1. OSiO on Rh(211): RPBE//rev-vdW-DF2 (remark: the same calculation in rev-vdW-DF2 missed its lab check) formation energy taking H$_2$O(g), SiH$_4$(g) and H$_2$(g) as reference states -1.73 eV
2. adsorbed cyclo[C(C(C)(CH$_2$))CHCHC(CO)CHCH] on the Ru(10$\bar{1}$1) surface: r2SCAN+rVV10//rev-vdW-DF2 (remark: the same calculation in rev-vdW-DF2 missed its lab check) formation energy taking CH$_4$(g), H$_2$O(g) and H$_2$(g) as reference states 8.87 eV
3. atomic N on NH-precovered Mo(110) (7.1 NH/nm²), supercell area of 1.12 nm²: optB88-vdW//rev-vdW-DF2 (remark: the same calculation in rev-vdW-DF2 missed its lab check on clean surfaces; the layer has a lower arrangement that the search missed; the search may have missed a lower arrangement of the layer) formation energy relative to NH$_3$(g) and H$_2$(g) -0.79 eV, shift in adsorption energy vs. the clean surface (positive if weaker) 0.22 eV
4. O_i in amorphous InGaZnO$_4$ generated with a cooling rate of 270 K/ps, at a site where it rests at charge 0 as a peroxide ion, with O bonded to Zn at 2.00 Å, In at 2.09 Å, and O bonded to In at 2.12 Å, Zn at 2.27 Å, Zn at 2.32 Å, Fermi level at the conduction band minimum, against ½O2: HISS (remark: a learned potential made the glass; not checked against measurements, and a related check on crystals missed; a single hole may be bound too weakly; one site in one model; includes a lasting rearrangement of the glass) formation energy at charge -1 -0.82 eV